defect complex of an oxygen vacancy and an added nitrogen atom near the a-SiO2/a-InGaZnO4 heterointerface, depth in a-SiO2 = 0.3 Å, relative to interface 1 by HSE06 hybrid DFT (remark: one site in one model; the defect moves or rebonds away from this site; its depth differs with its charge) => N–O bond length, the shortest bond of the N atom, in charge state +4 1.320 angstrom, IAO-based partial atomic charge on N at total charge +4 0.01 e, highest Hirshfeld atomic spin density, on N, q = +4 0.58 μB